Calculated properties

PBE gives SnGe7 (space group #156) a heat of formation of 0.05 eV atom⁻¹. PBEsol predicts that MgZn4O5 (space group R3m) (remark: doubtful: it includes the strain energy of another functional's geometry) has a heat of formation of -1.69 eV atom⁻¹. PBEsol gives WRu3O8 (space group R-3) a heat of formation of -1.31 eV atom⁻¹. rSCAN gives B2 PtTi (space group Pm-3m) (remark: doubtful: it includes the strain energy of another functional's geometry) a heat of formation of -0.81 eV atom⁻¹. TPSS gives HfSnN2F2 (space group P-4m2) a heat of formation of -1.63 eV atom⁻¹. LDA predicts that NaAgCl2 (space group P4/mmm) (remark: doubtful: it includes the strain energy of another functional's geometry) has a heat of formation of -1.24 eV atom⁻¹. r2SCAN predicts that Zr2SeTe3 (space group #156) (remark: doubtful: it includes the strain energy of another functional's geometry) has a heat of formation of -1.06 eV atom⁻¹. MS2 predicts that NiAl2 (space group Fm-3m) has a heat of formation of -0.40 eV atom⁻¹.